DFT results

Task: estimate the DFT-r2SCAN result for monoclinic Zr<sub>2</sub>NiGe [P2<sub>1</sub>/m].
Answer: average distance from the Ni site to its 9 nearest neighbors 2.711 Å